rhombohedral Zr2GaC(10-14) slab (R-3m, No. 166), Zr termination above GaC / DFT (r2SCAN) / surface relaxation Δz of the outer Zr atoms (relative to the slab center, outward positive): 0.01 Å
orthorhombic YZr3N4(110) slab (Cmmm, No. 65), a half layer of YZr termination above 2 N / DFT (r2SCAN) / surface relaxation Δz of the outer Zr atoms (relative to the slab center, outward positive): -0.36 Å / surface relaxation Δz of the outer Y atoms (relative to the slab center, outward positive): -0.04 Å
tetragonal La5Sn3(211) slab (I4/mcm, No. 140), La termination above La / DFT (r2SCAN) / surface relaxation Δz of the outer La atoms (relative to the slab center, outward positive): -0.41 Å
CrSnGeO6 (P42nm), (110) surface, ending in 2 O over O / r2SCAN+U / surface relaxation Δz of the outer O atoms (relative to the slab center, outward positive): -0.05 Å
monoclinic La6P5F(131) slab (C2/m, No. 12), La6P5F termination above La6P5F / r2SCAN+rVV10 / surface relaxation Δz of the outer P atoms (relative to the slab center, outward positive): 0.03 Å / surface relaxation Δz of the outer F atoms (relative to the slab center, outward positive): -0.33 Å
Mg2C3 (Pnnm), (011) surface, ending in Mg over C / DFT (r2SCAN) / surface relaxation Δz of the outer Mg atoms (relative to the slab center, outward positive): -0.28 Å
CuTi(PO4)2 (P21/m), (011) surface, ending in half a plane of O over Cu, half a plane of O and P / DFT (r2SCAN) / surface relaxation Δz of the outer O atoms (relative to the slab center, outward positive): -0.53 Å
orthorhombic Cu2SiSe2S(310) slab (Cmc21, No. 36), Se (out of SiSe2S) termination above Cu, SiSeS (out of SiSe2S) and Cu / DFT (r2SCAN) / surface relaxation Δz of the outer Se atoms (relative to the slab center, outward positive): -0.03 Å
monoclinic Ca5As4P4(110) slab (C2/m, No. 12), a half layer of Ca termination above As / DFT (r2SCAN) / surface relaxation Δz of the outer Ca atoms (relative to the slab center, outward positive): -0.32 Å
trigonal Mn2TiO6(0001) slab (P-31m, No. 162), a half layer of Ti termination above 3 O / r2SCAN+U / surface relaxation Δz of the outer Ti atoms (relative to the slab center, outward positive): -1.51 Å
Li2SnS3 (C2/c), (101) surface, ending in Li2SnS3 over Li2SnS3 / DFT (r2SCAN) / surface relaxation Δz of the outer Sn atoms (relative to the slab center, outward positive): -0.20 Å
α-Cu2V2O7(010) slab, O termination above CuO / DFT (r2SCAN) / surface relaxation Δz of the outer O atoms (relative to the slab center, outward positive): -0.05 Å
Ca2NI (P63/mmc), (10-10) surface, ending in I (out of Ca2I) over 2 Ca (out of Ca2I) and 2 N / DFT (r2SCAN) / surface relaxation Δz of the outer I atoms (relative to the slab center, outward positive): 1.03 Å
tetragonal CrTiTaO6(100) slab (P42nm, No. 102), 3 O termination above CrTiTa / r2SCAN+U / surface relaxation Δz of the outer O atoms (relative to the slab center, outward positive): 0.05 Å
SmBr3 (Cmcm), (010) surface, ending in Br over 2 Br / r2SCAN+rVV10 / surface relaxation Δz of the outer Br atoms (relative to the slab center, outward positive): 0.01 Å
cotunnite-type BaF2(100) slab, F termination above F and 2 Ba / DFT (r2SCAN) / surface relaxation Δz of the outer F atoms (relative to the slab center, outward positive): -0.43 Å
monoclinic C9H6CoN6O2(100) slab (C2/m, No. 12), N termination above N / r2SCAN+rVV10 / surface relaxation Δz of the outer N atoms (relative to the slab center, outward positive): -0.23 Å
monoclinic Fe3Al8(001) slab (C2/c, No. 15), Al termination above Fe, Al and Al / DFT (r2SCAN) / surface relaxation Δz of the outer Al atoms (relative to the slab center, outward positive): -0.03 Å
monoclinic Zr3Fe(100) slab (C2/m, No. 12), Zr termination above 2 Zr / DFT (r2SCAN) / surface relaxation Δz of the outer Zr atoms (relative to the slab center, outward positive): -0.18 Å
R-Nb2O5(001) slab, O termination above Nb / DFT (r2SCAN) / surface relaxation Δz of the outer O atoms (relative to the slab center, outward positive): 0.13 Å
orthorhombic BaMoOF4(110) slab (Pbcm, No. 57), F termination above Ba / r2SCAN+U / surface relaxation Δz of the outer F atoms (relative to the slab center, outward positive): -0.14 Å
orthorhombic SrCuV2O7(100) slab (Pnma, No. 62), Sr termination above 2 O / DFT (r2SCAN) / surface relaxation Δz of the outer Sr atoms (relative to the slab center, outward positive): -0.37 Å
tetragonal ThNi2B2C(112) slab (I4/mmm, No. 139), B termination above ThNi2C / DFT (r2SCAN) / surface relaxation Δz of the outer B atoms (relative to the slab center, outward positive): -0.24 Å
tetragonal Ti3Pt4Bi2Sb2(101) slab (I-42m, No. 121), a half layer of Bi termination above Pt / DFT (r2SCAN) / surface relaxation Δz of the outer Bi atoms (relative to the slab center, outward positive): -0.12 Å
trigonal BaSrFe4O8(0001) slab (P-31m, No. 162), a half layer of Sr termination above 3 O / r2SCAN+U / surface relaxation Δz of the outer Sr atoms (relative to the slab center, outward positive): -0.31 Å
BiF3 (Pnma), (001) surface, ending in F (out of 3 F) over 2 F (out of 3 F) and Bi / DFT (r2SCAN) / surface relaxation Δz of the outer F atoms (relative to the slab center, outward positive): 0.08 Å
CuSbS3 (R-3), (11-20) surface, ending in S over 2 S and Cu2Sb2 / r2SCAN+rVV10 / surface relaxation Δz of the outer S atoms (relative to the slab center, outward positive): 0.00 Å
monoclinic PdAu4(001) slab (C2/m, No. 12), Au termination above Au and Pd / DFT (r2SCAN) / surface relaxation Δz of the outer Au atoms (relative to the slab center, outward positive): -0.18 Å
triclinic Ca2(Se2O5)(SeO3) (P-1, No. 2), (001) surface plane, O termination above SeO / DFT (r2SCAN) / surface relaxation Δz of the outer O atoms (relative to the slab center, outward positive): -0.13 Å
WMo (Fd-3m), (100) surface, ending in WMo over WMo / DFT (r2SCAN) / surface relaxation Δz of the outer W atoms (relative to the slab center, outward positive): -0.18 Å / surface relaxation Δz of the outer Mo atoms (relative to the slab center, outward positive): -0.17 Å
orthorhombic Ir2Zn2B(010) slab (Cmcm, No. 63), 2 Zn termination above Zn / DFT (r2SCAN) / surface relaxation Δz of the outer Zn atoms (relative to the slab center, outward positive): -0.16 Å
cubic NiAlCr4S8(110) slab (F-43m, No. 216), S (out of CrS2) termination above CrS (out of CrS2), NiAlCr2S4 and CrS2 / DFT (r2SCAN) / surface relaxation Δz of the outer S atoms (relative to the slab center, outward positive): -0.01 Å